Computed values

## Zr3TiC2Ge2 [P3m1]
PET-MAD-S 1.6 (machine-learned potential) results
B0: 149 GPa